Computed values

At the HSE06 hybrid DFT level, YZr2NbO8 (I-4) (on the lattice of LaZr2NbO8) shows a calculated bandgap energy of 4.94 eV.
According to r²SCAN+D3(BJ)-ATM, KCdClBr₂ (P2₁/m, #11) (in the unit cell of RbCdClBr₂) has a calculated bandgap energy of 3.52 eV.
According to DFT (PBEsol), InGa2AlP4 (P-42m) (+1% biaxial strain in the (001) plane) has a calculated bandgap energy of 1.23 eV.
According to HSE06 hybrid DFT, CSi₇ (P4̄m2, #115) (remark: doubtful) has a calculated bandgap energy of 0.27 eV.
According to HSE06 hybrid DFT, SiCN2 (Pmn21) (+2% biaxial strain in the (001) plane) has a calculated bandgap energy of 2.84 eV.
At the DD-r²SCANH level, Sn₂S₃Te (P3̄m1, #164) (biaxially strained by +0.5% in the (0001) plane) shows a calculated bandgap energy of 1.30 eV.
According to HSE12s+SOC, Hf2TiTe6 (P-3m1) (-2% biaxial strain in the (0001) plane) has a calculated bandgap energy of 0.00 eV.
At the mTASK level, ZrPt2Se4Te2 (P-3m1) shows a calculated bandgap energy of 0.00 eV.
According to rev-vdW-DF2, Ti₅WSb₂ (P4̄m2, #115) has a calculated bandgap energy of 0.00 eV.
At the HISS level, SrNiSn2Ge (I4mm) shows a calculated bandgap energy of 0.00 eV.
At the M06-HF level, YZnSbO (P4/nmm) shows a calculated bandgap energy of 5.43 eV.
According to HISS+SOC, Zr3AlC2N2 (P3m1) has a calculated bandgap energy of 0.00 eV.
According to HSE06 hybrid DFT, KNaSiF6 (P312) has a calculated bandgap energy of 9.10 eV.
According to HISS, D022 VPd3 (I4/mmm) (+2% biaxial strain in the (001) plane) (remark: doubtful: the cell isn't fully relaxed) has a calculated bandgap energy of 0.00 eV.
At the r2SCAN meta-GGA level, MgZnCl₂ (C2/m, #12) (remark: doubtful: it relaxed to a cell whose proportions differ from the given one's by over 8%) shows a calculated bandgap energy of 1.33 eV.
According to HSE06 hybrid DFT, YScIn2N4 (R-3m) (at 10 GPa) has a calculated bandgap energy of 3.14 eV.
At the HISS level, Cd₂Sn₂P₃Sb (C2, #5) shows a calculated bandgap energy of 1.20 eV.
At the HSE06 hybrid DFT level, Ruddlesden-Popper Sr3Fe2O6 (I4/mmm) (+4.5% shear strain between [001] and [110]) (remark: not the ground state; doubtful) shows a calculated bandgap energy of 1.27 eV.
At the optB86b-vdW level, Pb₂InO₃F (P4/nmm, #129) shows a calculated bandgap energy of 1.85 eV.
According to HSE06 hybrid DFT, Cr₂MoRh₉ (P3̄m1, #164) has a calculated bandgap energy of 0.00 eV.
At the GW (G0W0@PBE) level, Sr₂Ca₄Te₃Se₃ (C2/m, #12) shows a calculated bandgap energy of 3.04 eV.
At the HSE06 hybrid DFT level, Ir₂PtRhAl₂ (P4mm, #99) shows a calculated bandgap energy of 0.00 eV.
According to HSE06 hybrid DFT, Ta₃MoN₂ (P3m1, #156) has a calculated bandgap energy of 0.00 eV.
At the HSE06 hybrid DFT level, Zr2GaN (P63/mmc) (on the lattice of Ti2GaN) shows a calculated bandgap energy of 0.00 eV.
At the HSE12 level, Ag₃Cd₂BiO₆ (C2/m, #12) (biaxially strained by -2% in the (010) plane) (remark: doubtful) shows a calculated bandgap energy of 1.32 eV.
According to GAM, MgNi2Sb (Immm) has a calculated bandgap energy of 0.00 eV.
According to HSEsol, VMoIrAu (Pmmm, #47) has a calculated bandgap energy of 0.00 eV.
According to DFT (PBEsol), Al₂NP (Pmn2₁, #31) has a calculated bandgap energy of 0.15 eV.
At the SCAN+rVV10 level, PbMg₅Se₆ (C2/m, #12) shows a calculated bandgap energy of 2.08 eV.
At the PBE0 level, Cu₂HOCl (P4mm, #99) shows a calculated bandgap energy of 2.56 eV.
At the HSE06 hybrid DFT level, V2Rh (Fd-3m) (on the lattice of Fe2Rh) shows a calculated bandgap energy of 0.00 eV.
According to r2SCAN meta-GGA, LaCuAlSi₂ (I4mm, #107) (in the unit cell of LaPtAlSi₂) has a calculated bandgap energy of 0.00 eV.